Calculated properties

1. bare Si(100), with buckled dimers (p(2×2)), O atom (in OH; bonded to H, and to Si of the surface) of reacted SiMe3(OH) (split into C3H9Si (on Si) and OH (on Si)), coverage 0.85 per nm²: r²SCAN on r²SCAN+rVV10 geometries (remark: other products may be lower) initial-state Bader charge of O (no core hole) -1.43 e, Bader charge of O with the core hole (hole charge included) -0.88 e, adsorbate Bader electron gain in the core-hole state (overstates charge transfer) 0.13
2. beta-trisilicon tetranitride, boron incorporated on the silicon sublattice paired with phosphorus incorporated on the silicon sublattice, charge +1, spin 1/2, about C1 symmetry, nucleus: Si with 4 N at 1.72 to 1.77 Å, 3.25 Å from the atom with the most spin: r²SCAN on HSE06 geometries (remark: the isotropic part lacks core polarization) ²⁹Si Fermi contact term 5.60 MHz, b(²⁹Si) (A∥ = a + 2b) -0.45 MHz
3. clean molybdenum (110) surface, reaction Hf(NMe2)4 → Hf(NMe2)3* + NMe2* (Hf(NMe2)4 = tetrakis(dimethylamido)hafnium) at a full inhibitor layer of butanal (bound by butanal → C4H7O* + ½ H2; 5.9 per nm²), less one molecule per cell,, 1.54 nm² cell, gas at 10 Pa: transition-state theory on r²SCAN+rVV10 (remark: not checked against measurements; from a constrained structure, not a true saddle; the final products' energy is unknown; with estimated vibrations) log10 of the net rate per site in s⁻¹ at 150 °C, ignoring competing reactions -54.2, log10 of the net rate per site in s⁻¹ at 250 °C, ignoring competing reactions -45.0, log10 of the net rate per site in s⁻¹ at 350 °C, ignoring competing reactions -38.8
4. Pt at the coincidence interface of Mo(001) with TiN(001), one solute atom per 0.79 nm², matched at 8:9 surface cells, rotated by 45°, TiN strained by -0.7% and -0.7%: DFT (r2SCAN) (remark: not checked against measurements; an idealized interface, with no sites tried inside the TiN) surface segregation energy, substitutional solute in bulk Mo to the Mo fracture surface, negative if bound -1.84 eV
5. near-interface O vacancy in Al$_2$O$_3$/Si(001), 3.8 Å into the amorphous Al2O3 from interface 2, the lower (001) face of Si against Al2O3, at a site bonded to 3 Al: TASK (remark: one site in one model; shallow levels aren't counted; includes a wider rearrangement of the stack; a lower structure may be missing) stable defect charge at E$_F$ − E$_V$ = 0, with E$_V$ that of Si 2 e, stable charge state at the Si CBM 0.00 e
6. zincite (zinc monoxide), nitrogen interstitial, charge +1, Cs symmetry, local vibrational mode: the 2nd highest of 2, mostly of atoms other than the defect's N, in a phonon gap: PBEsol at r²SCAN's lattice (remark: its lab check passed, but had no case like this) harmonic wavenumber ν̃ 334 cm^-1
7. monoclinic HfO2 in P21/c, Si on Hf's site next to Sn on Hf's site, charge 0: DFT (r2SCAN) Q_O (Bader, single atom at r = 1.0 Å from the defect centre) -1.45 e, Q_O (Bader, single atom at r = 1.7 Å from the defect centre) -1.50 e, Q_O (Bader, single atom at r = 2.4 Å from the defect centre) -1.33 e, Q_O (Bader, single atom at r = 2.5 Å from the defect centre) -1.49 e, Q_O (Bader, single atom at r = 2.7 Å from the defect centre) -1.35 e, Q_O (Bader, single atom at r = 2.8 Å from the defect centre) -1.29 e
8. Ru (elemental ruthenium) in P6$_3$/mmc, hexagonal, exchange of a solute Ga atom with a neighboring Ru vacancy, 2.64 Å jump with fractional vector 0.33, 0.67, 0.5: RPBE (remark: not checked against measurements) energy barrier E$_b$ 0.65 eV
9. gaseous Ni(EtCp)H, name: (ethylcyclopentadienyl)hydridonickel: binary-encounter-Bethe (BEB) theory on Hartree-Fock orbitals with an ωB97M-V threshold (remark: not checked against measurements; its ionization threshold is unsure; Hartree-Fock's electronic state may differ from DFT's) total electron impact ionisation cross-section at 70 eV 18.3 Å², total electron impact ionisation cross-section at 100 eV 18.0 Å², total electron impact ionisation cross-section at 200 eV 14.8 Å², total electron impact ionisation cross-section at 500 eV 9.00 Å², total electron impact ionisation cross-section at 1000 eV 5.57 Å²
10. low-density amorphous InGaZnO$_4$ (5.24 g/cm³), 24 In atoms, defect-free, quenched sample 3: DFT (r2SCAN) (remark: not checked against measurements; a learned potential made the glass) initial-state In 1s core-electron binding energy (CEBE) relative to the mean of all In atoms, averaged across the 15 with bonds to 5 O 0.06 eV, initial-state In 1s core-electron binding energy (CEBE) relative to the mean of all In atoms, averaged across the 7 with bonds to 6 O -0.29 eV
11. ligand-exchange reaction Ir(acac)(CO)$_2$ + BCl$_3$ → IrCl(CO)$_2$ + BCl$_2$OC(CH$_3$)(CHC(CH$_3$)(O)) in the gas phase, acac: acetylacetonate: transition-state theory with Eckart tunneling on ωB97M-V//ωB97X-D3(BJ) (remark: not checked against measurements; overstated, as the saddle lies below the reactants) log₁₀ reaction probability per collision (100 °C, high-pressure limit) -4.6, log₁₀ reaction probability per collision (200 °C, high-pressure limit) -4.8, log₁₀ reaction probability per collision (300 °C, high-pressure limit) -5.0, log₁₀ reaction probability per collision (400 °C, high-pressure limit) -5.1
12. MoP in P-6m2, WC-type structure, in tension along [10-10], other stresses relaxed: DFT (r2SCAN) deformation energy ΔE at 1% strain in tension 1.4 meV atom⁻¹, deformation energy ΔE at 2.5% strain in tension 8.2 meV atom⁻¹, deformation energy ΔE at 5% strain in tension 31.2 meV atom⁻¹, deformation energy ΔE at 7.5% strain in tension 66.9 meV atom⁻¹, deformation energy ΔE at 10% strain in tension 113.4 meV atom⁻¹, deformation energy ΔE at 12.5% strain in tension 168.9 meV atom⁻¹
13. WC (tungsten monocarbide) in P$\bar{6}$m2, hexagonal, free-standing (10$\bar{1}$0) slab, 0.76 nm thick,, 6 atomic layers, unlike faces with the top one C-terminated: PBEsol on rescaled r²SCAN geometries (remark: a lower magnetic state may have been missed; functionals differ widely on its moments) density of states at the Fermi level 0.643 states/(eV atom)
14. amorphous multicomponent oxide with In, Ga and Zn cations in a mole ratio of 1:3:2, nearest metal to an H on metal at interstitial H (charge -1): r²SCAN ΔSCF (remark: not checked against measurements; a learned potential made the glass; without the cell's charged background, about 0.2 eV higher per unit of positive charge; some sites include a lasting rearrangement of the glass; most sites probably have a lower form) In 3d XPS binding-energy shift from the element's average in the defect-free film (lowest of 4 sites occupied by In) -0.56 eV, In 3d binding energy minus its mean over In atoms in the defect-free film, highest of 4 sites where the atom in question is In 0.19 eV
15. freestanding (111)-oriented ZrO$_2$ thin film 5 cation layers thick, cut from the ferroelectric orthorhombic Pca2_1 phase, polar axis c, with 1 × (O²⁻ added on the positive face and O²⁻ taken off on the negative face) per 46 Å² cell: r²SCAN+rVV10 (remark: not checked against measurements) polymorph energy of the bulk from which the slab was cut, measured from the monoclinic (P21/c) bulk 34.8 meV per cation, electron potential energy in vacuum outside the positive polar surface minus that outside the negative one 0.19 eV, ΔIP vs. bare film (bulk VBM reference, mean of both surfaces) -1.22 eV
16. an O vacancy with added N near the interface of amorphous Al2O3 on amorphous InGaZnO4, 2.0 Å into the amorphous Al2O3 from interface 1: DFT (r2SCAN) (remark: one site in one model; includes a wider rearrangement of the stack; not checked against measurements) binding energy with respect to atomic N (positive = exothermic binding), q = +1 → +1 4.00 eV, binding energy with respect to atomic N (positive = exothermic binding), q = 0 → 0 4.78 eV
17. SiO$_2$ on (111)-oriented Si (structure model 2), Si dangling bond (backed by three Si, a centre of the Pb family) near the interface, 1.6 Å into the Si from interface 1: HISS (remark: one site in one model; the same calculation in HSE06 failed its lab check) U_eff = E(q+1) + E(q−1) − 2E(q) at q = 0 1.12 eV
18. aqueous Al-N scission with OH⁻ as the etching species (Al(OH)$_2$(H$_2$O)-NHAl(OH)$_2$(H$_2$O) cluster for AlN), 3 further explicit waters, etchant at 1 mol/L, hydrolysis: LC-ωPBE-D3(BJ)/SMD//B3LYP-D4 (remark: this method missed its lab check; includes the metal's uptake of water; the metal may hold too few waters; forms with a further bridge, which can be much lower, were left out) G$_{rel}$ of the reactant complex (RC) at 25 °C, with the infinitely separated reactants set to zero -49.3 kJ/mol, free energy change from the separate reactants to the Al-N bond-breaking transition state at 25 °C 5.5 kJ/mol, Gibbs energy ΔG of the post-reactive complex relative to the reactants at infinite separation (25 °C) -76.8 kJ/mol
19. amorphous In2O3, In atom (bonded to 5 O; 3.18 Å from the defect) at interstitial H (charge +1; as a hydroxyl; nearest metals In at 2.6 Å, In at 2.8 Å, In at 2.9 Å, In at 3.2 Å and In at 3.3 Å): LAK on r²SCAN geometries (remark: such values missed their lab check, which had only other elements; a learned potential made the glass; the sign means little, as η is near 1) ¹¹⁵In C_Q -168 MHz
20. clean copper (111) surface, hexanethiol adsorbed, 0.88 nm² cell: r²SCAN+rVV10 (remark: crowded by its periodic images) supercell dipole moment change due to adsorption, positive when the positive end points to the vacuum 0.63 e Å, adsorption-induced change in work function, ΔW -1.28 eV, zero-point correction to the adsorption energy, ΔE$_{ZPE}$ -0.01 eV, adsorption entropy ΔS$_{ads}$ at 250 °C and 1 bar, harmonic approximation -191 J/(mol K)
21. interstitial O at the metastable form of the coincidence interface of Si-terminated NiSi2(111) with N-terminated TiN(111), one solute atom per 0.88 nm², matched at 7:12 surface cells, rotated by 10.9°, TiN strained by -2.8% and -2.8%: DFT (r2SCAN) (remark: not checked against measurements; an idealized interface, with no sites tried inside the TiN; the clean interface may be only metastable; a lower, rearranged form isn't counted; the fracture surfaces are metastable; a lower, rearranged form on a fracture surface isn't counted; the conductor would break within itself first) ΔE$_{FS}$ of an interstitial solute, bulk NiSi$_2$ site to NiSi$_2$ fracture surface (negative if bound) -1.96 eV
22. the gas-phase dissociation AuCl(N2)⁺ → AuCl⁺ + N2: ωB97M-V//ωB97X-D3(BJ) (remark: not checked against measurements) ΔE$_{diss}$(0 K) 1.31 eV
23. gaseous TaHCl2, name: dichlorohydridotantalum: B2GP-PLYP-D3(BJ)//ωB97X-D3(BJ) (remark: not checked against measurements) first vertical ionization energy 7.99 eV, IP_ad 7.75 eV, vertical EA 1.03 eV
24. BN in F-43m, W on B's site: r²SCAN with HSE06 band edges (remark: spin-orbit coupling matters here, and is left out; less sure for a partly filled d or f shell; the host's gap may be too narrow) (+/0) charge transition level above the VBM 4.42 eV, (+/0) charge transition level below the CBM 1.37 eV
25. Al(N(CH3)2)2Cl adsorbed on Al-terminated θ-CuAl2(001): r²SCAN+rVV10//rev-vdW-DF2 (remark: the same calculation in rev-vdW-DF2 missed its lab check) E$_{ad}$ (negative = bound) -3.05 eV, energy of formation from Al(s), CH$_4$(g), NH$_3$(g), HCl(g) and H$_2$(g) -0.41 eV
26. corundum (aluminum(III) oxide), carbon incorporated on the aluminum sublattice paired with nitrogen incorporated on the oxygen sublattice, charge -1, spin 1/2, about C1 symmetry, nucleus: Al with 5 O at 1.87 to 1.99 Å and 1 N at 2.01 Å, 2.87 Å from the atom with the most spin: r²SCAN on HSE06 geometries (remark: this charge is never the stable one; the sign means little, as η is near 1) e²qQ/h of ²⁷Al -3.23 MHz
27. a-InGaO (In:Ga = 1:1), O atom (bonded to 1 In and 2 Ga; to 1 In and 3 Ga without the defect; 2.10 Å from the defect) at an O vacancy (charge +2; the missing O was bonded to 3 In and 1 Ga; nearest metals In at 2.2 Å, Ga at 2.3 Å, In at 2.5 Å, In at 2.6 Å and Ga at 3.8 Å): LAK on r²SCAN geometries (remark: such values missed their lab check; a learned potential made the glass) oxygen-17 quadrupolar coupling C_Q 4.70 MHz
28. Cu$_2$LaMg in P6$_3$/mmc, hexagonal, r2SCAN structure: r²SCAN + SOC areal ballistic conductance for transport normal to the (0001) plane 0.366 ×10¹⁵ S/m², areal ballistic conductance for transport normal to the (10$\bar{1}$0) plane 0.645 ×10¹⁵ S/m², areal ballistic conductance for transport normal to the (11$\bar{2}$0) plane 0.648 ×10¹⁵ S/m², areal ballistic conductance for transport normal to the (10$\bar{1}$1) plane 0.619 ×10¹⁵ S/m²
29. InP in F-43m, in tension along [210], other stresses relaxed: DFT (r2SCAN) (remark: on a k-mesh that may miss the band edges) calculated band gap at 26.2% tensile strain 0.00 eV, calculated band gap at 27.5% tensile strain 0.00 eV
30. CoSi$_2$ (cobalt disilicide) in Fm$\bar{3}$m, cubic, freestanding nanowire (growth direction [110], diameter 0.87 nm), 18 atoms per repeat, as Co6Si12, 300 K, current along the wire: RPBE on rescaled r²SCAN geometries (remark: not checked against measurements) conductance in the ballistic limit (Fermi energy shifted by -0.2 eV) 7.89 G₀, conductance in the ballistic limit (Fermi energy shifted by -0.1 eV) 6.54 G₀, conductance in the ballistic limit (Fermi energy shifted by +0.1 eV) 5.02 G₀, conductance in the ballistic limit (Fermi energy shifted by +0.2 eV) 5.19 G₀
31. ZrSiO$_4$ (zirconium(IV) silicate) in I4$_1$/amd, tetragonal, vacant oxygen site paired with a vacant oxygen site, in its lowest form at each charge: hybrid DFT (HSE06) (remark: the supercell may bias an open shell's anisotropy; not checked against measurements) thermodynamic transition level ε(+1/0) relative to the valence band maximum at a hydrostatic volumetric strain of -1.5% 3.915 eV, thermodynamic transition level ε(+1/0) relative to the valence band maximum at a hydrostatic volumetric strain of +1.5% 3.971 eV, defect level E(+1/0) − E$_v$, (001) biaxial strain of -2% 3.877 eV, defect level E(+1/0) − E$_v$, (001) biaxial strain of +2% 3.997 eV, defect level E(+1/0) − E$_v$ in the most stable orientation, uniaxially stressed along [100] to -1% strain 3.959 eV, defect level E(+1/0) − E$_v$ in the most stable orientation, uniaxially stressed along [100] to +1% strain 3.989 eV
32. the gas-phase dissociative electron attachment e⁻ + Rh(NO) → Rh + NO⁻: r²SCAN-D4//ωB97X-D3(BJ) (remark: not checked against measurements; a ground state's spin is unsure; an atom's spin-orbit lowering may be too small) 0 K thermochemical threshold energy 2.65 eV